First-principles data

Formula	System	Method	Remark	Result
splitting of adsorbed (CH₃)₃CNH₂ into adsorbed (CH₃)₃CNH and one hydrogen adatom on Al-terminated Al₃Ta(110) with aluminum predeposited at an areal density of 17.2 atoms/nm²	1.4 nm² of surface per periodic cell	optB88-vdW//rev-vdW-DF2	the same calculation in rev-vdW-DF2 missed its lab check on clean surfaces' barriers	forward activation barrier from the adsorbed reactant 1.14 eV; activation energy of the reverse reaction from the separately adsorbed products 1.57 eV; energy of the activated complex relative to the reactant in the gas phase 0.07 eV; transition-state destabilisation relative to the clean surface, both energies referenced to the gas (positive = less stable) 0.10 eV
reaction Ni(CH3CH(CH3)NCHCHNC(CH3)CH3)(iPr-dad)* → Ni(iPr-dad)* + CH3CH(CH3)NCHCHNC(CH3)CH3* on Ni/Si-terminated NiSi(010) (axes b < a < c)	iPr-dad: 1,4-diisopropyl-1,4-diazabutadiene	optB88-vdW//rev-vdW-DF2	the same calculation in rev-vdW-DF2 missed its lab check	forward activation barrier from the adsorbed reactant 0.29 eV
the reaction Al(Me-amd)(CH3)2* → Al(CH3)2* + Me-amd* on Al-terminated NiAl(100)	Me-amd: N,N'-dimethylacetamidinate	RPBE//rev-vdW-DF2	the barrier may be far too high, as the path may not begin at the reactant's lowest pose	forward activation barrier from the adsorbed reactant 0.31 eV; energy of the activated complex relative to the reactant in the gas phase -0.73 eV
reaction Mo(CH2CHCH2)Cp(CO)2* → Mo(CH2CCH2)Cp(CO)2* + H* on Mo(321) precovered with 6.6 CO per nm²	1.67 nm² of surface per periodic cell	RPBE//rev-vdW-DF2	an adsorbate's ring lies on the surface, and has nearly left its metal; the barrier may be far too high, as the path may not begin at the reactant's lowest pose	forward activation barrier from the adsorbed reactant 0.84 eV
elementary step SiH₂Cl₂* → SiHCl₂* + H* on CoSi₂(111) (Si termination) with CO pre-adsorbed at 3.6 per nm²	1.12 nm² of surface per periodic cell	optB88-vdW//rev-vdW-DF2	the same calculation in rev-vdW-DF2 missed its lab check on clean surfaces' barriers	forward activation barrier from the adsorbed reactant 0.92 eV; activation energy of the reverse reaction from the separately adsorbed products 1.24 eV; energy of the activated complex relative to the reactant in the gas phase 0.34 eV
H atom transfer from adsorbed CH₃CH₂CHC to the Al-terminated Ni₂Al₃(10-11) surface, leaving CH₃CHCHC*	-	RPBE//rev-vdW-DF2	-	forward activation barrier from the adsorbed reactant 1.10 eV
CH₃OH* dissociation into CH₃O* + H* on the Ir(111) surface at an acac coverage of 1.9 nm⁻²	1.61 nm² cell, acac: acetylacetonate	optB88-vdW//rev-vdW-DF2	the same calculation in rev-vdW-DF2 missed its lab check on clean surfaces' barriers; the barrier may be too high, as the path starts above the reactants' lowest state	forward activation barrier from the adsorbed reactant 0.78 eV; activation energy of the reverse reaction from the separately adsorbed products 0.67 eV
Nb(CH₃)* → Nb* + CH₃* step on a NbSi₂(10-12) surface terminated by Si and precovered with 9.8 Si atoms per nm²	1.53 nm² of surface per periodic cell	RPBE//rev-vdW-DF2	the surface itself rearranges	forward activation barrier from the adsorbed reactant 0.59 eV; activation energy of the reverse reaction from the separately adsorbed products 1.29 eV
(CH₃)₃CNH₂(ads) → CH₃C(CH₂)(CH₃)NH₂(ads) + H(ads) on Ru(0001) at a NH precoverage of 7.9 nm⁻²	1.02 nm² of surface per periodic cell	rev-vdW-DF2	this method missed its lab check on clean surfaces' barriers; the layer rearranges into a higher form than its reference, and a lower one may exist	forward activation barrier from the adsorbed reactant 0.79 eV
reaction Hf(CH3)Cp2* → Hf(CH3)(Cp)* + (Cp)* on Si-terminated HfSi(210) (axes b < c < a)	-	optB88-vdW//rev-vdW-DF2	the same calculation in rev-vdW-DF2 missed its lab check	forward activation barrier from the adsorbed reactant 0.26 eV
CH₃CH(CH₃)OH* → CH₃CH(CH₃)O* + H* on Pt(111)	-	rev-vdW-DF2	this method missed its lab check	forward activation barrier from the adsorbed reactant 0.82 eV; energy of the activated complex relative to the reactant in the gas phase 0.07 eV
I transfer from adsorbed SiICH₃ to the Mo/Si-terminated tetragonal MoSi₂(110) surface to give SiCH₃* and I*	-	RPBE//rev-vdW-DF2	the saddle has no imaginary mode on a rigid slab	forward activation barrier from the adsorbed reactant 0.03 eV
SiHCl₃(ad) → SiCl₃(ad) + H(ad) on Co/Si-terminated CoSi(100) precovered with PF₃ at 4.3 × 10¹⁴ cm⁻²	1.17 nm² of surface per periodic cell	r2SCAN+rVV10//rev-vdW-DF2	the same calculation in rev-vdW-DF2 missed its lab check on clean surfaces' barriers; an adsorbed state may be short-lived; the slab's lower magnetic state isn't used; the top lies below the separated reactants or products	forward activation barrier from the adsorbed reactant -0.04 eV
Al–F scission step Al(N(CH₃)₂)2F* → Al(N(CH₃)₂)2* + F* on the Al-terminated D023 ZrAl₃(110) slab	-	r2SCAN+rVV10//rev-vdW-DF2	the same calculation in rev-vdW-DF2 missed its lab check	forward activation barrier from the adsorbed reactant 0.67 eV; energy of the activated complex relative to the reactant in the gas phase -2.67 eV
the reaction cyclo[CH2CH2CH2CH2CH]* → cyclo[CH2CH2CH2CHCH]* + H* on Al/Cu-terminated θ-CuAl2(101)	-	r2SCAN+rVV10//rev-vdW-DF2	the same calculation in rev-vdW-DF2 missed its lab check	forward activation barrier from the adsorbed reactant 1.19 eV
reaction Rh(EtCp)(cod)* → Rh(EtCp)* + cod* on Rh(111) precovered with 5.7 CO per nm²	1.57 nm² cell, cod: 1,5-cyclooctadiene	optB88-vdW//rev-vdW-DF2	the same calculation in rev-vdW-DF2 missed its lab check on clean surfaces' barriers; the barrier may be too high, as the path starts above the reactants' lowest state; DFT didn't follow the whole path	forward activation barrier from the adsorbed reactant 1.82 eV
the reaction CH2C* → CHC* + H* on Al/Cu-terminated η2-CuAl(001) (axes b < c < a)	-	rev-vdW-DF2	this method missed its lab check	forward activation barrier from the adsorbed reactant 1.07 eV
decomposition of adsorbed SiH₃Cl to adsorbed SiH₃ and adsorbed Cl on silicon-terminated C54 TiSi₂(111) with 15.4 preadsorbed fluorine atoms per square nanometer	1.36 nm² of surface per periodic cell	RPBE//rev-vdW-DF2	the surface itself rearranges; the layer rearranges into a lower form than its reference; the layer has a lower arrangement that the search missed; the barrier may be too high, as the path starts above the reactants' lowest state; counts from the reactant's rearranged layer; the top may be too high, as its layer is in a higher form than the reactant's; may include a further rebuilding of the surface	forward activation barrier from the adsorbed reactant 2.94 eV
reaction ZrBr* → Zr* + Br* on Si-terminated ZrSi₂(021) (axes c < a < b)	-	optB88-vdW//rev-vdW-DF2	the same calculation in rev-vdW-DF2 missed its lab check	forward activation barrier from the adsorbed reactant 1.17 eV
the reaction Al(C2H5)Cl* → Al(C2H5)* + Cl* on Al/Ru-terminated RuAl(110)	-	r2SCAN+rVV10//rev-vdW-DF2	the same calculation in rev-vdW-DF2 missed its lab check; the slab's lower magnetic state isn't used	forward activation barrier from the adsorbed reactant 0.14 eV
reaction Hf(NH3)CpCl* → HfCpCl* + NH3* on Hf/N-terminated HfN(100)	-	RPBE//rev-vdW-DF2	-	forward activation barrier from the adsorbed reactant 0.27 eV
dissociation of Al(CH₃CH(CH₂)CH₃)2(Cp)* into Al(CH₃CH(CH₂)CH₃)(Cp)* and CH₃CH(CH₂)CH₃* on Al/Rh-terminated RhAl(110)	-	optB88-vdW//rev-vdW-DF2	the same calculation in rev-vdW-DF2 missed its lab check; an adsorbate's ring lies on the surface, and has nearly left its metal	forward activation barrier from the adsorbed reactant 0.54 eV
surface reaction TiCl* → Ti* + Cl* on the Si/Ti-terminated Ti₅Si₃(0001) surface	-	optB88-vdW//rev-vdW-DF2	the same calculation in rev-vdW-DF2 missed its lab check	forward activation barrier from the adsorbed reactant 0.46 eV
the reaction MoOBr2* → MoOBr* + Br* on Si-terminated Mo3Si(110) precovered with 11.8 O per nm²	1.35 nm² cell	RPBE//rev-vdW-DF2	the surface itself rearranges; the layer rearranges into a higher form than its reference, and a lower one may exist; the layer has a lower arrangement that the search missed; the saddle has no imaginary mode on a rigid slab	forward activation barrier from the adsorbed reactant 0.08 eV